DFT results

Within r²SCAN, In2Ga5P5Sb2 (#160) (at 1.5 GPa) is found to have a mean atomic volume of 23.7 Å3/atom.
Within vdW-DF-C09, C6H9AlF3NO (#14) is found to have a mean atomic volume of 9.2 Å3/atom.
Within r²SCAN, In2SbAsS6Se2 (#1) is found to have a mean atomic volume of 28.5 Å3/atom.
Pd4Ag2ZnGa (#123) was studied in HSE06, where its mean atomic volume equals 15.3 Å3/atom.